Calculated properties

[RPBE//rev-vdW-DF2] reaction AlH2(N(CH3)3)* → AlH2* + N(CH3)3* on Al/Cu-terminated η2-CuAl(001) (axes b < c < a): activation barrier from the adsorbed reactant = 0.70 eV
[DFT-r2SCAN] rhodium silicide in Pnma, orthorhombic, He trapped at a vacancy of Rh, He coordination: 6 Si + 4 Rh: Bader charge of He = -0.12 e, Bader volume of He = 5.2 Å³
[LDA on r2SCAN+rVV10 geometries] a shorted capacitor of wurtzite Al0.86Sc0.14N (0001) between Nb-ended NbN(111) electrodes, 8 cation planes thick, ordered alloy with zigzag chains of the rarer cation, rock-salt NbN strained to fit the film, abrupt single-domain model (remark: not checked against measurements): out-of-plane electric field in the film (negative if it opposes the polarization) = 5.0 MV/cm
[DFT-r2SCAN] additional C atom in a-Al60Ti40, in one cell, at the most stable site, with nearby atoms Ti 2.00, Ti 2.03, Al 2.14, Ti 2.15, Ti 2.18, Ti 2.25 Å away (remark: a learned potential made the glass): vibrational frequency of C in the fixed host (lowest of three modes) = 435 cm⁻¹, vibrational frequency of C in the fixed host (middle of three modes) = 486 cm⁻¹, vibrational frequency of C in the fixed host (highest of three modes) = 680 cm⁻¹
[HISS + one-dimensional multiphonon theory with HSE06 coupling] bixbyite indium(III) oxide in Ia-3, cubic, Mn-on-In substitution (Mn_In), at the In site with 6 O neighbors (average distance 2.18 Å), spin moment 3 μB in the +1 charge state and 4 μB in the 0 charge state, with the 0 charge state in a metastable structure (remark: the carrier changes its orbital on the way; from an extrapolated curve; other routes probably dominate; depends on where the coupling is taken; such values missed their lab check badly, and real capture can be far faster): direct multiphonon capture cross-section at 300 K (electron capture at charge +1) = 4.9e-15 cm²
[optB88-vdW//rev-vdW-DF2] reaction Ru(Me-amd)2* + O* → Ru(CH3NC(CH3)NCH2)(Me-amd)* + OH* on Ru(10-15), Me-amd: N,N'-dimethylacetamidinate (remark: this method puts whole depositions too far uphill): reaction energy (each species adsorbed separately) = 0.24 eV
[DFT-r2SCAN] amorphous phase of In-Ga-Zn-O with 2:1:3 cation stoichiometry, O atom (bonded to 2 In and 2 Zn; 3.62 Å from the defect) at an O vacancy (charge 0; the missing O was bonded to 2 In and 1 Zn; nearest metals In at 1.7 Å, In at 2.2 Å, Zn at 2.4 Å, In at 3.0 Å and In at 3.1 Å) (remark: not checked against measurements; a learned potential made the glass; with the core hole its sign may differ): initial-state O 1s binding-energy shift (relative to its element's mean in the defect-free film) = 0.07 eV, initial-state O 1s binding-energy shift (relative to the same atom without the defect) = -0.10 eV
[r2SCAN+rVV10] 1T-HfS2 monolayer, free-standing, with adjacent upper-face and lower-face S vacancies at minimum separation and one Ga atom (remark: this method missed its lab check): energy relative to an adatom on the pristine sheet (at its deepest site) = -0.19 eV
[TASK on r2SCAN+rVV10 geometries] a shorted capacitor of wurtzite Al0.86B0.14N (0001) between Ti-ended TiN(111) electrodes, 8 cation planes thick, ordered alloy with zigzag chains of the rarer cation, rock-salt TiN strained to fit the film, single domain (remark: the same calculation in r2SCAN+rVV10 missed its lab check; an interface reacted; includes any change in the interface's bonding): change in the electron barrier on polarization switching (pointing away from the electrode minus toward it) = -0.60 eV
[rev-vdW-DF2] bare W(110), ordered monolayer of the carboxylic acid C12H24O2 (R-COOH → RCOO* + ½ H2, R = undecyl), 4.72 molecules per nm², 1 per cell (remark: this kind of calculation missed its lab check; such changes were mostly too negative; a carboxylate has bent over, and binds through its carbon too): change in work function on coating = -1.09 eV
[rev-vdW-DF2] individual Al atom on an uncovered TiC(100) substrate (remark: the same calculation in r2SCAN+rVV10 missed its lab check on barriers): hopping diffusion barrier in the easiest direction = 0.445 eV
[ωB97X-D3(BJ)] gas-phase protolysis MoO2(acac)2 + HI → MoO2(acac)I + Hacac, Hacac: acetylacetone (enol), acac: acetylacetonate: Mo-O distance (reacting bond in the first reactant) = 2.00 Å, Mo-O Mayer bond order (reacting bond in the first reactant) = 0.95, Hirshfeld charge on the Mo in the first reactant = 0.93 e, H-I distance (reacting bond in the second reactant) = 1.61 Å, H-I Mayer bond order (reacting bond in the second reactant) = 0.99
[r2SCAN ΔSCF on HSE06 geometries] a-HfO2 on a-In2O3, Hf atom (bonded to 5 O at 1.89 to 2.17 Å; 3.2 Å from the defect's centre; 2.2 Å into the amorphous HfO2 from the interface) at an O vacancy with 2 La in place of 2 Hf beside it (charge +2; 1.5 Å into the amorphous HfO2 from the interface) in a stack (remark: atoms' shifts narrowly missed their lab check; one small model of the interface; includes a wider rearrangement of the stack; the frozen core made Hf's shifts 21% too large in test molecules): core-level Hf 4f binding-energy shift (relative to the mean line inside the amorphous HfO2 without the defect) = -0.01 eV
[DFT-HSE06] wurtzite GaN in P63mc, Mg on Ga's site next to a vacancy of Ga, net spin 2 μB at charge +2 and 1 μB at charge +1 (remark: the same atoms are lower as another defect; from an extrapolated curve; such values missed their lab check): relaxation energy (charge +2, from the geometry of charge +1) = 0.68 eV, Huang Rhys factor (charge +2, from the geometry of charge +1) = 18
[PBE0-D3(BJ)/SMD//B3LYP-D4 with no outer waters and a literature proton hydration energy] reaction [Pb(H2PO4)(H2O)4]⁺(aq) ⇌ [Pb(HPO4)(H2O)4](aq) + H⁺(aq), ligand, in any protonation state: phosphate (remark: the same calculation in ωB97M-V/SMD missed its lab check; the method's mean absolute error on like measurements is 4.1 log units): pKa at 25 °C = 5.8
[DFT-HSE06] theta-aluminum oxide, defect pair of a Hf-on-Al substitution and H at an interstitial site (Hf_Al–H_i), charge +1, spin 1/2, on the Al site with 6 O at a mean 1.93 Å, about Cs symmetry, nucleus: H with 1 O at 1.09 Å and 1 Hf at 2.48 Å, part of the defect and with the most spin (remark: this charge is never the stable one): isotropic ¹H hyperfine coupling a = 131 MHz, axial ¹H hyperfine coupling b (A∥ = a + 2b) = 26.5 MHz, net spin on the atom (in its Voronoi cell) = 0.347 electrons, net s spin on the atom (in its PAW sphere) = 0.035 electrons, net p spin on the atom (in its PAW sphere) = 0.019 electrons
[r2SCAN+rVV10] NH2/NH-terminated β-Si3N4(10-10) (4.5 NH2/nm², 4.5 NH/nm²), etch step (*N)2Si(OH)2 + H2O(g) + H2O(g) → (*N)Si(OH)3 + *NH + H2O(g) (H2O breaking the Si-N back bond, with a second H2O as the proton's relay; once the site has reacted with 1 H2O), cell area 1.32 nm²: length of the new Si-O bond in the product = 1.64 Å, length of the new N-H bond in the product = 1.01 Å
[DFT-HSE06] ordered Hf0.5Zr0.5O2 in Pc, monoclinic, defect pair of a Mg-on-Hf substitution and a Ti-on-Hf substitution (Mg_Hf–Ti_Hf), alloy with ordered site occupancies, energetically preferred defect structure taken separately for each charge (remark: the pair may not be bound; not checked against measurements): relaxation volume (charge -3, Fermi level at the valence band top) = 2.9 Å³, relaxation volume (charge -3, Fermi level at the conduction band bottom) = -2.3 Å³
[PBEsol on r2SCAN geometries] one excess Rh atom in amorphous Si-rich silicon nitride (SiN) hydrogenated to 13 at.% H, defect charge -1, EF at mid-gap, mean over cells (lowest-energy site in each) (remark: not checked against measurements; the glass is a bond-switching model): solution energy (against bulk Rh) = 0.36 eV, solution energy (against a free Rh atom) = -6.31 eV
[optB88-vdW on rev-vdW-DF2 geometries] anatase-type TiO2 with a clean exposed (101) plane, ordered monolayer of the thiol C11H25NS (R-SH → RS* + H*, R = 11-aminoundecyl, H* on a surface anion), areal density 5.17 nm⁻², 2-molecule supercell (remark: this kind of calculation missed its lab check; such changes were mostly too negative; protons moved, so the layer isn't quite the equation's product): change in work function on coating (the step in the vacuum level, with no band bending) = -1.20 eV
[DFT-r2SCAN] cadmium telluride, defect pair of a P-on-Te substitution and a Te-site vacancy (P_Te–V_Te), q = +1: Bader charge of Cd (one atom 5.7 Å from the defect's centre) = 0.57 e, Bader charge of Te (mean over 2 atoms 6.0 Å from the defect's centre) = -0.60 e, Bader charge of Te (mean over 2 atoms 6.1 Å from the defect's centre) = -0.60 e, Bader charge of Te (mean over 4 atoms 6.2 Å from the defect's centre) = -0.59 e, Bader charge of Te (one atom 6.9 Å from the defect's centre) = -0.59 e, Bader charge of Te (one atom 7.0 Å from the defect's centre) = -0.59 e
[HSE06 ΔSCF] SiO2/4H-SiC(1-100) interface, C atom (bonded to 4 Si at 1.86 to 2.03 Å; 2.9 Å from the defect's centre; 1.0 Å into the 4H-SiC from the interface) at interstitial H (charge -1; 1.2 Å into the amorphous SiO2 from the interface) in a stack (remark: atoms' shifts narrowly missed their lab check; one small model of the interface; its carriers may lie in a trap of the stack's own; atoms move off their sites; the H stays a proton, with its electrons on the stack's own atoms): core-level C 1s binding-energy shift (relative to the mean line inside the 4H-SiC without the defect) = -0.65 eV
[TASK] Nb5B6 in Cmmm, orthorhombic, a < b setting (remark: not checked against measurements): product ρλ of resistivity and mean free path (constant mean free path, along a) = 11.6 ×10⁻¹⁶ Ω m², product ρλ of resistivity and mean free path (constant mean free path, along b) = 12.4 ×10⁻¹⁶ Ω m², product ρλ of resistivity and mean free path (constant mean free path, along c) = 14.2 ×10⁻¹⁶ Ω m², product ρλ of resistivity and mean free path (constant mean free path, averaged over directions) = 12.6 ×10⁻¹⁶ Ω m²
[r2SCAN+rVV10] otherwise clean InP(110), reaction C(CH3)3* → H* + CH2C(CH3)2(g) (β-hydride elimination; the group's β H atom goes to a surface P atom that is bonded to its site) at two bonded surface atoms (In-C(CH3)3 and bare P), 1.47 nm² cell (remark: not checked against measurements): reaction energy (to the separated products) = 1.11 eV
[ωB97M-V//ωB97X-D3(BJ)] gas-phase dissociation S(OH)(OtBu)⁺ → S(OtBu)⁺ (as loosely held pieces) + OH (remark: not checked against measurements): dissociation energy at 0 K = 3.04 eV
[DFT-PBEsol] AlN(10-10) with 1 ML NH2 atop surface Al and 1 ML H atop surface N (one per site), band of the scissor of NH2 bonded to Al and Hf (one mode per cell) at the reacting site before the step N-H* + N-Hf(NH2)3* → (N)2Hf(NH2)2* + NH3 (earlier: HfCl4 binds at N-H and loses Cl as HCl, then NH3 replaces the grafted group's Cl with NH2, releasing HCl (three times)), 0.9 nm² surface cell (remark: not checked against measurements; another conformer than in r2SCAN+rVV10): infrared intensity (per cell, field normal to the surface) = 0.3 km/mol
[rev-vdW-DF2] OH on the (110) surface of molybdenum precovered with 4.5 N(CH3)2 species per nm², supercell area of 1.12 nm² (remark: this method missed its lab check on clean surfaces): formation energy (against H2O(g) and H2(g)) = -1.03 eV, change in adsorption energy from the clean surface (positive if weaker) = 0.38 eV
[DD-PBE0 on HSE06 geometries] zinc-blende GaAs in F-43m, Ir on Ga's site, charge 0, spin 1, about Cs symmetry, nucleus: As with 1 Ir at 2.40 Å and 3 Ga at 2.45 to 2.49 Å, 2.4 Å from the atom with the most spin, mean of 2 alike (remark: the ground state is unsure; the isotropic part lacks core polarization): isotropic ⁷⁵As hyperfine coupling a = 52.4 MHz, axial ⁷⁵As hyperfine coupling b (A∥ = a + 2b) = 15.6 MHz
[r2SCAN-D4/SMD//B3LYP-D4] H3PO4-mediated hydrolytic scission of the Si–O bond in aqueous Si(OH)3-OTi(OH)3 (a molecular model of titanium silicate), explicit solvation by 3 further H2O, 1 mol dm⁻³ etchant, by an associative mechanism (remark: this method missed its lab check; the metal has fewer neighbors than in many solids, so may react far more easily than its film; the metal may hold too few waters; forms with a further bridge, which can be much lower, were left out): Gibbs energy barrier at 25 °C (largest rise from the reactants or any minimum reached first) = 83.8 kJ/mol, log10 of the Eyring rate per bond in s⁻¹ (25 °C, 1 mol/L of etchant) = -1.9
[a mean-field microkinetic model on optB88-vdW//rev-vdW-DF2 (worse than guessing on published processes)] thermal ALD of Pt on Pt(111) from PtF6, then (CH3)3CNH2, doses: 10 Pa for 2 s then 100 Pa for 10 s, with 5 s purges (remark: this model missed its lab check; etching, with solid C favoured; that may be false, as this functional puts deposition too far uphill; not yet steady): net Pt growth per cycle (400 °C) = -0.39 atoms/nm²
[PBEsol on rescaled r2SCAN geometries] hafnium diboride in P6/mmm, hexagonal, H trapped at a vacancy of Hf, H coordinated by 1 B (remark: not checked against measurements): binding energy of interstitial H to the vacancy (positive if they attract, without zero-point energy) = 1.28 eV, binding energy of interstitial H to the vacancy (positive if they attract, with zero-point energy from r2SCAN) = 1.31 eV
[DFT-r2SCAN] ferroelectric LN in R3c, rhombohedral, In-on-Nb substitution (In_Nb): Bader charge of the In atom (defect charge 0) = 2.02 e